We ran r²SCAN+rVV10 with HSE06 band edges on a substitutional Sn impurity at the Sb site in Ca2Sb2S5 (No. 14) (at (0.12, 0.74, 0.57), Wyckoff 4e, for the growth condition that minimizes the defect's E_f) and found that its E_form (E_F at midgap) is 0.34 eV.